A (110)-cut slab of ordered Mg0.5Zn0.5O (~8 Å thick ({100} of the parent cubic lattice)) was studied in GLLB-SC, where its computed E_g equals 3.0 eV.
A neutral H interstitial in BN [Fmm2] (24-atom cell, B-rich) was studied in PET-OMat-S (machine-learned potential) (remark: doubtful: it includes the strain energy of another functional's geometry), where its formation energy equals 2.1 eV.